DFT results

The band of the torsion of OH bonded to Si (one mode per cell) at the reacting site after the step O-H* + SiMe3(OEt) → O-SiMe2(OEt)* + CH4 on SiO2(101) (α-cristobalite, 4.9 single silanols/nm²) (slab model with a cell area of 1.6 nm²) was studied in rev-vdW-DF2 (remark: such values missed their lab check in r2SCAN+rVV10; the product may have lower forms; less sure, as it couples to atoms that were held), where its harmonic normal-mode frequency equals 613 cm^-1.